Computed values

According to DFT-r2SCAN, a Ga atom (neighbours O at 1.80, 1.87 and 1.96 Å; nearest metal Ga at 2.86 Å; 4.01 Å from the defect) with the most spin in its sphere at an O vacancy holding one H (charge 0; as H on metal; the missing O was bonded to 2 In and 2 Ga; nearest metals Ga at 1.7 Å, Ga at 2.3 Å, In at 2.4 Å, In at 2.6 Å and Ga at 3.6 Å) in amorphous In-Ga oxide (In:Ga = 1:2) (remark: not checked against measurements; a learned potential made the glass; it may ionize in a larger cell; this method's Ga and In couplings were 30 to 70% too small in two measured radicals; the isotropic part lacks core polarization; this form is never the stable one in HSE06) has an isotropic ⁶⁹Ga hyperfine coupling of 3005 MHz, a principal ⁶⁹Ga hyperfine value (smallest in size) of 2943 MHz, a principal ⁶⁹Ga hyperfine value (middle in size) of 2946 MHz and a principal ⁶⁹Ga hyperfine value (largest in size) of 3127 MHz.